When a CuRh5(110) slab (P4/mmm, tetragonal) (3.8 Å thick layer) is calculated with r2SCAN, the surface energy per unit area is 2.5 J m⁻².

We ran r2SCAN on the (010) face of cobalt phosphosulphide (CoPS) (P2_1/c, monoclinic) (8.0 Å thick layer) and found that its surface energy per unit area is 1.5 J m⁻².

When a RhIr4Nb5(101) slab (P4/mmm, tetragonal) (5.6 Å thick layer) is calculated with PET-MAD-S 1.6 (machine-learned potential), the surface energy per unit area is 2.9 J m⁻².

When a Pd2Pt4V(001) slab (C2/m, monoclinic) (12.2 Å thick layer) is calculated with SevenNet-0 (machine-learned potential), the surface energy per unit area is 1.5 J m⁻².